Within DFT-r2SCAN, an O atom (bonded to 1 Ga and 2 Zn; 3.27 Å from the defect) at interstitial H (charge -1; as a hydroxyl; nearest metals Ga at 2.5 Å, Zn at 2.6 Å, Zn at 2.8 Å, Zn at 2.8 Å and Ga at 3.1 Å) in amorphous Ga-Zn-O with Ga:Zn = 1:1 (remark: not checked against measurements; a learned potential made the glass; metals trap two of the electrons; includes a lasting rearrangement of the glass; without the cell's charged background, about 0.2 eV higher per unit of positive charge; with the core hole its sign may differ) is found to have an initial-state oxygen 1s core-electron binding energy minus its mean value in the film without defects of -0.19 eV and an initial-state oxygen 1s core-electron binding energy minus that of the same atom without the defect of 0.14 eV.
Within DFT-r2SCAN, an O atom (bonded to 3 Ga and 1 Zn; 3.32 Å from the defect) at an O vacancy (charge +2; the missing O was bonded to 3 Ga; nearest metals Ga at 2.2 Å, Ga at 2.5 Å, Ga at 2.6 Å, Ga at 3.1 Å and Zn at 3.1 Å) in amorphous Ga-Zn oxide (Ga:Zn = 5:1) (remark: not checked against measurements; a learned potential made the glass; without the cell's charged background, about 0.2 eV higher per unit of positive charge; with the core hole its sign may differ) is found to have an initial-state oxygen 1s core-electron binding energy minus its mean value in the film without defects of 0.21 eV and an initial-state oxygen 1s core-electron binding energy minus that of the same atom without the defect of 0.38 eV.
An O atom (bonded to 4 In; 3.40 Å from the defect) at an O vacancy (charge +2; the missing O was bonded to 4 In; nearest metals In at 2.1 Å, In at 2.2 Å, In at 2.4 Å, In at 2.6 Å and In at 3.5 Å) in amorphous In-Ga-O with In:Ga = 3:1 was studied in DFT-r2SCAN (remark: not checked against measurements; a learned potential made the glass; the structure isn't a minimum in HSE06; without the cell's charged background, about 0.2 eV higher per unit of positive charge; with the core hole its sign may differ), where its initial-state oxygen 1s core-electron binding energy minus its mean value in the film without defects equals 0.17 eV and its initial-state oxygen 1s core-electron binding energy minus that of the same atom without the defect equals 0.04 eV.
An O atom (bonded to 1 In, 1 Ga and 1 Zn; 1.52 Å from the defect) at interstitial H (charge -1; as a hydroxyl; nearest metals Ga at 2.3 Å, Zn at 2.6 Å, Ga at 2.6 Å, In at 2.8 Å and In at 2.8 Å) in amorphous indium gallium zinc oxide with an atomic ratio of In:Ga:Zn = 2:1:3 was studied in DFT-r2SCAN (remark: not checked against measurements; a learned potential made the glass; metals trap two of the electrons, and in HSE06 such forms are almost never as stable as charge +1; includes a lasting rearrangement of the glass; without the cell's charged background, about 0.2 eV higher per unit of positive charge; with the core hole its sign may differ), where its initial-state oxygen 1s core-electron binding energy minus its mean value in the film without defects equals -0.10 eV and its initial-state oxygen 1s core-electron binding energy minus that of the same atom without the defect equals 0.13 eV.
An O atom (of a hydroxyl; neighbours Ga at 1.94 Å (which has 4 O), Zn at 2.04 Å (4 O), Zn at 2.18 Å (2 O); H at 1.005 Å; 1.01 Å from the defect) at interstitial H (charge -1; as a hydroxyl; nearest metals Ga at 2.5 Å, Zn at 2.6 Å, Zn at 2.7 Å, Zn at 2.8 Å and Ga at 2.8 Å) in amorphous Ga-Zn-O with Ga:Zn = 1:2 was studied in DFT-r2SCAN (remark: not checked against measurements; a learned potential made the glass; metals trap two of the electrons, and in HSE06 such forms are almost never as stable as charge +1; without the cell's charged background, about 0.2 eV higher per unit of positive charge; with the core hole its sign may differ), where its initial-state oxygen 1s core-electron binding energy minus its mean value in the film without defects equals 1.15 eV and its initial-state oxygen 1s core-electron binding energy minus that of the same atom without the defect equals 1.55 eV.
An O atom (of a hydroxyl; neighbours Zn at 2.10 Å (which has 4 O), In at 2.17 Å (5 O), In at 2.65 Å (6 O); H at 0.974 Å; 0.97 Å from the defect) at interstitial H (charge +1; as a hydroxyl; nearest metals Ga at 2.4 Å, Zn at 2.5 Å, In at 2.6 Å, In at 3.1 Å and Zn at 3.1 Å) in amorphous InGaZnO$_4$ quenched at 3 K/ps was studied in DFT-r2SCAN (remark: not checked against measurements; a learned potential made the glass; without the cell's charged background, about 0.2 eV higher per unit of positive charge; with the core hole its sign may differ), where its initial-state oxygen 1s core-electron binding energy minus its mean value in the film without defects equals 0.90 eV and its initial-state oxygen 1s core-electron binding energy minus that of the same atom without the defect equals 1.42 eV.
Within DFT-r2SCAN, an O atom (bonded to 4 In; 3.93 Å from the defect) at interstitial H (charge -1; as a hydroxyl; nearest metals In at 2.6 Å, In at 2.7 Å, In at 2.7 Å, In at 2.7 Å and In at 2.9 Å) in In$_2$O$_3$ (amorphous) (remark: not checked against measurements; a learned potential made the glass; it may ionize in a larger cell; metals trap two of the electrons, and in HSE06 such forms are almost never as stable as charge +1; without the cell's charged background, about 0.2 eV higher per unit of positive charge; with the core hole its sign may differ) is found to have an initial-state oxygen 1s core-electron binding energy minus its mean value in the film without defects of 0.37 eV and an initial-state oxygen 1s core-electron binding energy minus that of the same atom without the defect of 0.08 eV.
Within DFT-r2SCAN, an O atom (bonded to 2 In and 1 Ga; 3.01 Å from the defect) at an O vacancy holding one H (charge +1; as H on metal; the missing O was bonded to 2 In and 1 Ga; nearest metals Ga at 1.9 Å, In at 2.3 Å, In at 2.3 Å, Zn at 3.0 Å and In at 3.7 Å) in amorphous In-Ga-Zn oxide (In:Ga:Zn = 1:2:1) (remark: not checked against measurements; a learned potential made the glass; without the cell's charged background, about 0.2 eV higher per unit of positive charge; with the core hole its sign may differ) is found to have an initial-state oxygen 1s core-electron binding energy minus its mean value in the film without defects of -0.03 eV and an initial-state oxygen 1s core-electron binding energy minus that of the same atom without the defect of 0.27 eV.